Computed values

rev-vdW-DF2 run on (CH3)2NNH2 adsorbed on the Ru(0001) surface precovered with 11.8 × 10^14 F atoms/cm², A = 1.02 nm² finished: shortest N–Ru bond length between adsorbate and surface = 2.40 Å, longest C–N bond in the adsorbed species = 1.45 Å, adsorbate N–N bond length = 1.36 Å